Computed values

According to HSE06, orthorhombic AgCrSnS3 (#63) has a computed lowest direct bandgap of 1.38 eV and a computed band gap with SOC of 1.01 eV.
According to r2SCAN, tetragonal NdRh4B4 (#137) has an ε″ (interband, 3 eV) of 14 and an ε″ (interband, 5 eV) of 9.5.
At the r2SCAN level, tetragonal Sc2TiInN (#123) shows a DOS at the Fermi level of 0.42 per eV per atom.
According to r2SCAN+SOC, monoclinic Na3AsF6 (#14) has a spin-splitting energy ΔE (VB) of 0.00 meV, a valence-band spin-splitting strength αv of 0.00 eV Å, a SOC-induced conduction-band spin splitting of 0.00 meV and a coefficient α of the linear-in-k spin splitting in the conduction band of 0.00 eV Å.